Computed values

Compound	Space group	Method	Result
LaCo2Ga2	#139	r2SCAN	lowest optical phonon frequency at Γ (imaginary shown as negative) 97.38 cm⁻¹
1T-TaS2	-	LDA (VWN)	electronic density of states near the Fermi level (within about 0.2 eV) 0.544 states/eV per atom; average band velocity magnitude at EF 4.961 10⁵ m/s